Computed values

| compound | system | functional | Voronoi spin population of the atom [electrons] |
|---|---|---|---|
| Si | iron interstitial defect (Fe(i)), charge +1, spin 3/2, about C3v symmetry, nucleus: Si with 4 Si at 2.33 to 2.39 Å and 1 Fe at 2.47 Å, 2.47 Å from the atom with the most spin | r²SCAN on HSE06 geometries | 0.027 |